DFT results

Task: estimate the r2SCAN result for Ca3Cu3Ga8 (space group Immm).
Answer: real dielectric function ε1(633 nm) -1.2 and dielectric loss factor ε″ at 633 nm wavelength 24

Q: What does r2SCAN give for LaRhCuGa2 (space group P4/nmm)?
A: The real dielectric function ε1(633 nm) is -7.8 and the dielectric loss factor ε″ at 633 nm wavelength is 15.

Q: What does r2SCAN give for Y3Mg3RhGa2 (space group P-62m)?
A: The real dielectric function ε1(633 nm) is -1.9 and the dielectric loss factor ε″ at 633 nm wavelength is 22.

Q: What does r2SCAN give for Ti4AlSnC2 (space group P-6m2)?
A: The real dielectric function ε1(633 nm) is 4.4 and the dielectric loss factor ε″ at 633 nm wavelength is 18.

Q: What does r2SCAN give for La4Ni2In3 (space group P2/m)?
A: The real dielectric function ε1(633 nm) is -1.2 and the dielectric loss factor ε″ at 633 nm wavelength is 21.

Task: estimate the r2SCAN result for Ca2AuP (space group Amm2).
Answer: real dielectric function ε1(633 nm) 14 and dielectric loss factor ε″ at 633 nm wavelength 8.2

Task: estimate the r2SCAN result for La2CoZnN (space group P4/mmm).
Answer: real dielectric function ε1(633 nm) -3.5 and dielectric loss factor ε″ at 633 nm wavelength 17

Task: estimate the r2SCAN result for Er2Pd2Pb (space group P4/mbm).
Answer: real dielectric function ε1(633 nm) -0.61 and dielectric loss factor ε″ at 633 nm wavelength 18

Q: What does r2SCAN give for La2ScMg5 (space group I4/mmm)?
A: The real dielectric function ε1(633 nm) is -7.3 and the dielectric loss factor ε″ at 633 nm wavelength is 20.

Q: What does r2SCAN give for LaCu6Al6 (space group Immm)?
A: The real dielectric function ε1(633 nm) is 0.75 and the dielectric loss factor ε″ at 633 nm wavelength is 25.

Q: What does r2SCAN give for Ca2Pd3AlSi4 (space group P-4m2)?
A: The real dielectric function ε1(633 nm) is -7.1 and the dielectric loss factor ε″ at 633 nm wavelength is 9.9.

Q: What does r2SCAN give for CuSeS (space group Pmn2_1)?
A: The real dielectric function ε1(633 nm) is 1.5 and the dielectric loss factor ε″ at 633 nm wavelength is 2.7.

Task: estimate the r2SCAN result for Ta5Cu4Ge4 (space group I4/m).
Answer: real dielectric function ε1(633 nm) 3.5 and dielectric loss factor ε″ at 633 nm wavelength 21

Task: estimate the r2SCAN result for ScMnPt6 (space group P4/mmm).
Answer: real dielectric function ε1(633 nm) 8.0 and dielectric loss factor ε″ at 633 nm wavelength 27

Q: What does r2SCAN give for Ba2Pt2Cu (space group Immm)?
A: The real dielectric function ε1(633 nm) is 0.55 and the dielectric loss factor ε″ at 633 nm wavelength is 12.

Task: estimate the r2SCAN result for Sr2Pd3Cu (space group P6_3/mmc).
Answer: real dielectric function ε1(633 nm) -2.2 and dielectric loss factor ε″ at 633 nm wavelength 19

Q: What does r2SCAN give for MgPd5Al2 (space group Pbam)?
A: The real dielectric function ε1(633 nm) is -11 and the dielectric loss factor ε″ at 633 nm wavelength is 19.

Task: estimate the r2SCAN result for Sc2ZrPd4Ge4 (space group Immm).
Answer: real dielectric function ε1(633 nm) 4.2 and dielectric loss factor ε″ at 633 nm wavelength 18

Task: estimate the r2SCAN result for HfNiZn5 (space group P4/mmm).
Answer: real dielectric function ε1(633 nm) -2.4 and dielectric loss factor ε″ at 633 nm wavelength 13

Task: estimate the r2SCAN result for CaMg4Ga2 (space group P4_2/mnm).
Answer: real dielectric function ε1(633 nm) -12 and dielectric loss factor ε″ at 633 nm wavelength 24

Task: estimate the r2SCAN result for Y2ScRu2 (space group Immm).
Answer: real dielectric function ε1(633 nm) 2.4 and dielectric loss factor ε″ at 633 nm wavelength 22

Q: What does r2SCAN+rVV10 give for CaAgBi (space group P63/mmc)?
A: The real dielectric function ε1(633 nm) is 35 and the dielectric loss factor ε″ at 633 nm wavelength is 24.

Q: What does r2SCAN give for ScPt2Au (space group P4/mmm)?
A: The real dielectric function ε1(633 nm) is 22 and the dielectric loss factor ε″ at 633 nm wavelength is 49.

Q: What does r2SCAN give for Sc3Rh2In (space group P4/mmm)?
A: The real dielectric function ε1(633 nm) is 0.26 and the dielectric loss factor ε″ at 633 nm wavelength is 14.